When a surface Ge atom (bonded to H and 2 Ge, and to C of the adsorbate; 0.1 Å above the adsorbate-free surface's top heavy atom) beside reacted InMe3 (split into C2H6In (on Ge) and CH3 (on Ge)) on Ge(100)-(2×1), with one H on each dimer atom (coverage 0.78 per nm²) is calculated with PBEsol ΔSCF on r²SCAN+rVV10 geometries (remark: its lab check passed, but had no case like this; a 3p hole stands in for the 3d one; other products may be lower), the core-level Ge 3d5/2 binding energy (from the vacuum level of the adsorbate-free surface, calibrated to one measured line) is 34.08 eV and the core-level Ge 3d5/2 binding-energy shift (relative to the substrate's own line) is 0.37 eV.